At the r²SCAN with HSE06 band edges level, the NbNi3/c-BN (110) interface (remark: this method failed its lab check) shows a ΦBn of 2.93 eV and a ΦBp of 2.85 eV.

According to r²SCAN+rVV10 with HSE06 band edges, ZrO2 (100) (Pca2_1) with a Ti2GaC (0001) (P6_3/mmc) overlayer (remark: this method failed a lab check: a barrier's change between two metals on one substrate) has a ΦBn of 0.81 eV and a ΦBp of 4.69 eV.

According to r²SCAN with HSE06 band edges, the TiAl2/CdS (0001) interface (remark: this method failed its lab check) has a ΦBn of -0.42 eV and a ΦBp of 2.58 eV.

According to r²SCAN+rVV10 with HSE06 band edges, Immm V3B4(112) on Cmc21 Ag2GeS3(100) (remark: this method failed a lab check: a barrier's change between two metals on one substrate) has a ΦBn of 1.05 eV and a ΦBp of 0.57 eV.

According to r²SCAN+rVV10 with HSE06 band edges, P6/mmm BaAg5(0001) on P-4m2 Ga2AsP(100) [zincblende (110)] (remark: this method failed a lab check: a barrier's change between two metals on one substrate) has a ΦBn of 1.04 eV and a ΦBp of 0.72 eV.

At the r²SCAN+rVV10 with HSE06 band edges level, the Tl (0001)/bixbyite-type In2O3 (110) interface shows a ΦBn of -0.11 eV.

According to r²SCAN+rVV10 with HSE06 band edges, ML SnSe/ZrC (100) (remark: the sheet didn't stay whole; this method failed a lab check: a barrier's change between two contacts, against spectra) has a ΦBn of 0.954 eV and a ΦBp of 0.591 eV.

According to r²SCAN with HSE06 band edges, the Ir/CdZnTe2 (110) interface (remark: this method failed a lab check: a barrier's change between two contacts on one III–V crystal; this method failed a lab check: a barrier's change between two nitrides or other such compounds on Si or Ge) has a ΦBn of 0.63 eV and a ΦBp of 0.84 eV.